First-principles data

DFT-r2SCAN gives AuScO (P-1) a cell volume per atom of 14.9 Å³/atom. DFT-r2SCAN gives Al5 Au2 Mg3 (P2_1/m) a cell volume per atom of 18.4 Å³/atom. DFT-r2SCAN gives O5 Ru1 Sr3 (P4/nbm) a theoretical energy gap of 0.00 eV. DFT-r2SCAN predicts that the (010) facet of O6 Os1 Sb2 (C2/c) (remark: may be polar) has a surface formation energy of 0.88 J/m².